Simulation summary

MgZnO2 [No. 164], +2.4% uniaxial strain along [11-20], other dimensions held / HSE06@PBE / theoretical band gap: 3.62 eV; vs measured: Mg0.5Zn0.5O (alloy): band gap 4.5 eV (film)
CrNiAs2Se6 [No. 5], at 8 GPa / GGA-PBE / theoretical band gap: 0.00 eV
Mg2Cd2ZnHgTe6 [C2] / B3LYP / theoretical band gap: 1.97 eV
ZnPtF6 [No. 148], +0.5% uniaxial strain along [11-20] / GGA-PBEsol / theoretical band gap: 2.12 eV
ZrSnSSe3 [P3m1], on the lattice of TiSnSSe3 / PBE+D3(BJ) (remark: doubtful: the gap is so narrow that the bands may be crossed or inverted) / theoretical band gap: 0.08 eV
Al4NAsSb2 [No. 160] / GGA-PBE / theoretical band gap: 0.00 eV
yttrium fluoride (YF3) [No. 221], started as Pm-3m / GW (G₀W₀@PBE) / theoretical band gap: 10.82 eV
hafnium titanate (HfTiO4) [No. 119], +2.4% biaxial strain in the (001) plane / GW (G₀W₀@PBE) / theoretical band gap: 3.80 eV; vs measured: HfTiO4 (orthorhombic, Pbcn): optical gap 3.42 eV (film, annealed, indirect allowed transition, XPS Hf:Ti 0.38:0.62, optical absorption)
half-Heusler TiFeTe / r²SCAN / theoretical band gap: 1.29 eV
IrPd3Si4 [P4mm] / GGA-PBEsol / theoretical band gap: 0.00 eV
beta-BiPd, +1.6% biaxial strain in the (100) plane, other dimensions held / GGA-PBEsol / theoretical band gap: 0.00 eV; vs measured: unstrained BiPd (orthorhombic, Cmc21): band gap 0 eV (a metal, no gap)
aluminum nitride (AlN), +1.5% biaxial strain in the (0001) plane, other dimensions held / GW (G₀W₀@PBE) / theoretical band gap: 5.65 eV; vs measured: unstrained AlN (wurtzite, P63mc): band gap 6.1 eV (0 K)
NaAgCl2 [No. 166] / PBE0 / theoretical band gap: 4.83 eV
ZrTi2VSi4 [No. 25], at 4 GPa / r²SCAN / theoretical band gap: 0.00 eV
tungsten trioxide (WO3) [No. 129] / PBE0@PBE / theoretical band gap: 2.83 eV; vs measured: WO3 (phase not stated): band gap 2.8 eV (indirect, approximate)
Hg3ZnSe2TeS [No. 6], +2% biaxial strain in the (001) plane / r²SCAN+D3(BJ) / theoretical band gap: 0.00 eV